Simulation summary

Calculations on a-Al-Ta-Si-O (cation ratio Al:Ta:Si = 40:31:29) with HSE06 (remark: a learned potential made the glass) yield a computed band gap (tail states included) of 4.98 eV.

With r2SCAN, we obtain for a-Si-Al-La-O (cation ratio Si:Al:La = 55:28:17) (remark: a learned potential made the glass) a computed band gap (tail states included) of 4.29 eV.

Calculations on a-Si₂₈.₆Sc₇.₁O₅₇.₂N₇.₁ with HSE06 (remark: a learned potential made the glass) yield a computed band gap (tail states included) of 5.01 eV.

Calculations on amorphous La48Si47Ti5 oxide with HSE06 (remark: a learned potential made the glass) yield a computed band gap (tail states included) of 5.31 eV.

With HSE06, we obtain for a-Si-Sc-O (cation ratio Si:Sc = 71:29) (remark: a learned potential made the glass) a computed band gap (tail states included) of 5.82 eV.

Calculations on a-Si₂₄.₉Y₁₃.₄O₄₅N₁₆.₆ with HSE06 (remark: a learned potential made the glass) yield a computed band gap (tail states included) of 4.43 eV.

With HSE06, we obtain for a-Si₂₂.₇Ta₁₀.₂O₅₉N₈ (remark: a learned potential made the glass) a computed band gap (tail states included) of 4.09 eV.

With r2SCAN, we obtain for a-Al-Ta-Si-O (cation ratio Al:Ta:Si = 54:37:9) (remark: a learned potential made the glass) a computed band gap (tail states included) of 3.81 eV.

With r2SCAN, we obtain for a-Si-Ta-Al-O (cation ratio Si:Ta:Al = 50:42:8) (remark: a learned potential made the glass) a computed band gap (tail states included) of 3.96 eV.

With HSE06, we obtain for amorphous Si60La40 oxide (remark: a learned potential made the glass) a computed band gap (tail states included) of 5.88 eV.